Crystal, System, Method, Remark, Thermochemical threshold energy at 0 K [eV]
gas-phase dissociative electron attachment e⁻ + AlBr3(NCMe) → AlBr2(NCMe)⁻ (as loosely held pieces) + Br, NCMe: acetonitrile, CCSD(T)//ωB97X-D3(BJ), not checked against measurements, 2.40
gas-phase ion-pair formation e⁻ + GaMeEt → GaMe⁺ + C2H5⁻ + e⁻, -, PBE0-D3(BJ)//ωB97X-D3(BJ), not checked against measurements, 9.34
O⁺ fragment ion production via e⁻ + RhOCl₂ → RhCl₂ + O⁺ + 2e⁻ in the gas phase, -, r2SCAN-D4//ωB97X-D3(BJ), not checked against measurements, 17.74
gas-phase ion-pair formation e⁻ + ZrMe2 → ZrMe⁺ + CH3⁻ + e⁻, -, ωB97M-V//ωB97X-D3(BJ), not checked against measurements; a ground state's spin is unsure, 9.07
Fe⁺ + I⁻ ion-pair channel in gas-phase electron–FeI collisions, -, B2GP-PLYP-D3(BJ)//ωB97X-D3(BJ), not checked against measurements; a ground state's spin is unsure, 7.00
gas-phase dissociative electron attachment e⁻ + MgCl(NMe2) → MgCl + NMe2⁻, -, B2GP-PLYP-D3(BJ)//ωB97X-D3(BJ), not checked against measurements, 2.36
gas-phase dissociative electron attachment e⁻ + Rh(iPr-amd)(CO)2 → Rh(CO)2 + iPr-amd⁻, "iPr-amd: N,N'-diisopropylacetamidinato", ωB97M-V//ωB97X-D3(BJ), not checked against measurements, 2.05
the gas-phase dissociative ionization e⁻ + SiMeCl3 → SiMeCl2⁺ + Cl + 2 e⁻, -, PBE0-D3(BJ)//ωB97X-D3(BJ), not checked against measurements, 12.01
SnHI₂⁻ formation by electron attachment to gas-phase SnH₂I₂ with loss of a neutral hydrogen atom, -, r2SCAN-D4//ωB97X-D3(BJ), not checked against measurements, -0.49
In(SiH₃)₂⁻ + SiH₃ channel of dissociative attachment to In(SiH₃)₃ in the gas phase, -, PBE0-D3(BJ)//ωB97X-D3(BJ), not checked against measurements, 0.58
dissociative electron capture by gaseous SnF₃Cl to give SnF₃ + Cl⁻, -, r2SCAN-D4//ωB97X-D3(BJ), not checked against measurements, -0.09
gas-phase dissociative ionization e⁻ + Ta(NtBu)F → Ta(NtBu) + F⁺ + 2 e⁻, -, ωB97M-V//ωB97X-D3(BJ), not checked against measurements; spin-contaminated, 23.57
gas-phase electron-impact dissociative ionization e + SeS₂ → SeS⁺ + S + 2e, -, B2GP-PLYP-D3(BJ)//ωB97X-D3(BJ), not checked against measurements, 11.14
the gas-phase dissociative ionization e⁻ + BH2(OSiMe3) → BH(OSiMe3)⁺ + H + 2 e⁻, -, B2GP-PLYP-D3(BJ)//ωB97X-D3(BJ), not checked against measurements, 9.83
process SnO(g) + e⁻ → Sn⁺(g) + O(g) + 2e⁻, -, r2SCAN-D4//ωB97X-D3(BJ), not checked against measurements, 12.69
gas-phase dissociative ionization e⁻ + AlH(NEt2) → AlH⁺ + NEt2 + 2 e⁻, -, ωB97M-V//ωB97X-D3(BJ), not checked against measurements, 10.44
gas-phase dissociative electron attachment e⁻ + ZnCl(NEtMe) → Zn(NEtMe) + Cl⁻, -, CCSD(T)//ωB97X-D3(BJ), not checked against measurements, 1.17
MnBr⁻ + CO channel of dissociative attachment to MnBr(CO) in the gas phase, -, CCSD(T)//ωB97X-D3(BJ), not checked against measurements; spin-contaminated, -1.11
gas-phase dissociative ionization e⁻ + AlMe2(NHtBu) → AlMe2⁺ + NHtBu + 2 e⁻, -, B2GP-PLYP-D3(BJ)//ωB97X-D3(BJ), not checked against measurements, 10.48
gas-phase dissociative electron attachment e⁻ + ZnEt2 → ZnEt + C2H5⁻, -, r2SCAN-D4//ωB97X-D3(BJ), not checked against measurements, 2.99
gas-phase dissociative electron attachment e⁻ + TaCl5(PMe3) → TaCl4(PMe3)⁻ + Cl, -, B2GP-PLYP-D3(BJ)//ωB97X-D3(BJ), not checked against measurements, 2.19
the gas-phase dissociative electron attachment e⁻ + CFCl → CF + Cl⁻, -, CCSD(T)//ωB97X-D3(BJ), not checked against measurements, -0.15
Cl⁺ fragment ion production via e⁻ + WCl₃Br → WCl₂Br + Cl⁺ + 2e⁻ in the gas phase, -, r2SCAN-D4//ωB97X-D3(BJ), not checked against measurements, 17.07
dissociative electron capture by YBr to give Y + Br⁻ in the gas phase, -, B2GP-PLYP-D3(BJ)//ωB97X-D3(BJ), not checked against measurements; an atom's spin-orbit lowering may be too small, 1.43
gas-phase ion-pair formation e⁻ + Mo(NtBu)F → Mo(NtBu)⁺ + F⁻ + e⁻, -, B2GP-PLYP-D3(BJ)//ωB97X-D3(BJ), not checked against measurements; spin-contaminated, 8.89
gas-phase dissociative electron attachment e⁻ + GaMe(hfac) → GaMe + hfac⁻, hfac: hexafluoroacetylacetonato, B2GP-PLYP-D3(BJ)//ωB97X-D3(BJ), not checked against measurements, -0.65
ion-pair production in the gas phase (e + GaClBr₂ → GaClBr⁺ + Br⁻ + e), -, PBE0-D3(BJ)//ωB97X-D3(BJ), not checked against measurements, 8.23
gas-phase dissociative ionization e⁻ + HfCpCl → HfCl + Cp⁺ + 2 e⁻, -, B2GP-PLYP-D3(BJ)//ωB97X-D3(BJ), not checked against measurements; a ground state's spin is unsure; spin-contaminated, 12.94
gas-phase dissociative electron attachment e⁻ + Zr(OMe)3(SMe) → Zr(OMe)2(SMe) + OCH3⁻, -, ωB97M-V//ωB97X-D3(BJ), not checked against measurements, 3.42
gas-phase electron-impact dissociative ionization e + BH₃ → BH₂⁺ + H + 2e, -, r2SCAN-D4//ωB97X-D3(BJ), not checked against measurements, 12.83
dissociative electron attachment to gas-phase YCl₂(NCO) forming NCO⁻ and YCl₂, -, r2SCAN-D4//ωB97X-D3(BJ), not checked against measurements, 1.87
gas-phase dissociative electron attachment e⁻ + MoMeCl2 → MoMeCl + Cl⁻, -, B2GP-PLYP-D3(BJ)//ωB97X-D3(BJ), not checked against measurements, 0.60